[PBE+D3(BJ)] RbKO8Br2 in R3m: mean electron effective mass = 0.63 electron masses
[PBE] 2H-ScCuO2 in P63/mmc, at 3 GPa: mean electron effective mass = 1.07 electron masses
[mBJ] Au1 Li1 O8 Re2 in I-4: mean electron effective mass = 1.27 electron masses
[PBE] ordered Hf0.5Zr0.5O2 in P21/m: mean electron effective mass = 0.90 electron masses
[PBEsol] Ca2 H3 O6 P1 in P-62m, +2.4% uniaxial deformation along [0001]: mean electron effective mass = 0.50 electron masses
[PBEsol] Pb1 Se2 Te2 Zn3 in Pm: mean electron effective mass = 0.34 electron masses
[r2SCAN] Cu1 Ga1 S4 Zn2 in I-42m, +1% uniaxial deformation along [001]: mean electron effective mass = 0.19 electron masses
[SCAN] baddeleyite-type titanium(IV) oxide in P21/c (remark: doubtful): mean electron effective mass = 2.01 electron masses [observed: TiO2 (anatase, I41/amd): electron mass = 1 m_e (single crystal)]
[PBEsol] MgCdZn2S4 in P3m1: mean electron effective mass = 0.16 electron masses
[PBEsol] tin monocarbide in P63mc: mean electron effective mass = 0.09 electron masses
[PBE] Ba2 O6 Sn1 Ti1 in Pmm2, (010)-plane biaxial strain: +1%: mean electron effective mass = 0.37 electron masses
[PBE] ditantalum pentoxide in C2/m (remark: doubtful): mean electron effective mass = 0.41 electron masses
[PBEsol] tin(II) oxide, two-dimensional structure, in the unit cell of PbO: mean electron effective mass = 0.47 electron masses
[rev-vdW-DF2] elemental selenium in P3221: mean electron effective mass = 0.37 electron masses
[LDA] 15R-zinc monosulfide, (0001)-plane biaxial strain: -1%: mean electron effective mass = 0.15 electron masses [observed: unstrained ZnS (hexagonal (C6v)): electron mass = 0.28 m_e (single crystal)]
[revPBE] w-boron nitride in P63mc, +2.4% uniaxial deformation along [1-100]: mean electron effective mass = 0.43 electron masses